Computed values

Within r2SCAN meta-GGA, Cs3GdO8V2 [P-3m1, no. 164] is found to have a formation energy from the elements of -2.77 eV/atom.